Simulation summary

the reaction Si2* → 2 Si* on Al/Ir-terminated IrAl(110) was studied in rev-vdW-DF2 (remark: not checked against measurements), where its ΔrE for separately adsorbed species equals -0.77 eV. the reaction HCOOH* + Cl* → HCOO* + HCl* on Mo(321) was studied in r2SCAN+rVV10//rev-vdW-DF2 (remark: the same calculation in rev-vdW-DF2 missed its lab check), where its barrier height from the separately adsorbed reactants equals 1.68 eV. Within PBE0-D3(BJ)//ωB97X-D3(BJ), the gas-phase dissociative ionization e⁻ + Ga(CH2Ph)Cl2 → Ga(CH2Ph)Cl⁺ + Cl + 2 e⁻ (remark: not checked against measurements) is found to have a thermodynamic threshold energy at 0 K of 10.98 eV. Within PW6B95-D3(BJ)//ωB97X-D3(BJ), the pre-reactive complex for the oxidative addition reaction RhCl(PF3)2 + NH3 → RhH(NH2)Cl(PF3)2 in the gas phase (singlet state) (remark: not checked against measurements) is found to have a relative enthalpy at 298 K (vs. separated reactants) of -143.8 kJ mol⁻¹. An O atom (of a hydroxyl; neighbours Ga at 1.95 Å (which has 4 O), In at 2.31 Å (5 O), In at 2.37 Å (5 O); H at 0.983 Å; 0.98 Å from the defect) at interstitial H (charge +1; as a hydroxyl; nearest metals Ga at 2.4 Å, Ga at 2.6 Å, In at 2.7 Å, In at 2.8 Å and In at 2.8 Å) in amorphous-phase InGaZnO4 was studied in HSE06 ΔSCF on r2SCAN geometries (remark: a learned potential made the glass; without the cell's charged background, about 0.2 eV higher per unit of positive charge), where its O 1s XPS binding energy shift vs. the mean over O atoms in the defect-free film equals 1.97 eV. Within PBE0-D3(BJ)//ωB97X-D3(BJ), gaseous RuF3Cl (name: chlorotrifluororuthenium) (remark: not checked against measurements) is found to have an anion vertical detachment energy of 4.48 eV. decomposition of adsorbed RuH(PF2)(PF3)2 to adsorbed RuH(PF3)2 and adsorbed PF2 on the Ru(0001) surface was studied in rev-vdW-DF2 (remark: this method missed its lab check; the saddle has no imaginary mode on a rigid slab; an earlier saddle may be higher), where its barrier height from the adsorbed reactant to the transition state equals 0.73 eV. A surface Al atom (bonded to 3 O, and to S of the adsorbate; level with the adsorbate-free surface's top heavy atom) beside reacted H2S (split into SH (on Al) and H (on O)) on bare amorphous Al2O3 substrate (adsorbate coverage of 0.90 per nm²) was studied in PBEsol ΔSCF on r2SCAN+rVV10 geometries (remark: its lab check passed, but had no case like this; one small patch, and a learned potential made the glass; its calibration, in a metal, may not carry over; other products may be lower), where its BE(Al 2p3/2) relative to E_vac of the surface prior to adsorption (single-line experimental calibration) equals 79.42 eV. Within rev-vdW-DF2, the reaction CCCCC* → CCCC* + C* on Si-terminated NbSi2(10-12) (remark: this method missed its lab check; the surface itself rearranges) is found to have a barrier height from the adsorbed reactant to the transition state of 1.30 eV. GeH4 adsorbed on OH-terminated amorphous SiO2 (4.1 OH nm⁻²) (1.45 nm² surface unit cell, gas-phase pressure of 10 Pa) was studied in transition-state theory on optB88-vdW//r2SCAN+rVV10 (remark: not checked against measurements; one patch of a glass that a learned potential made; the reference surface relaxed to a lower form; the slab has a lower form), where its log10 of the equilibrium fractional coverage of the molecular (non-dissociated) precursor state at 250 °C, ignoring its reactions equals -6.8. A pair made of the H interstitial and substitutional Be on the Ga site in monoclinic gallium(III) oxide (q = 0, 4-coordinate Ga site, point group Cs) was studied in RPBE at r2SCAN's lattice, where its length of the defect's H-O bond equals 0.975 Å, its H···O distance from the defect H atom to the nearest acceptor it points toward equals 2.181 Å and its mean Be–O distance (defect Be to 2 O neighbours) equals 1.606 Å. Within r²SCAN, the Cl_O defect in a-In-Ga-Zn-O with a cation ratio of In:Ga:Zn = 5:1:3 (charge -1, as a chloride ion, with two electrons trapped near it, with Cl bonded to In at 2.48 Å, In at 2.65 Å, In at 2.78 Å) (remark: a learned potential made the glass; in a larger cell the conduction band may take its electrons) is found to have a highest harmonic frequency from a partial Hessian of the defect atoms only of 299 cm-1 and a Bader charge q_Bader of that Cl of -0.64 e.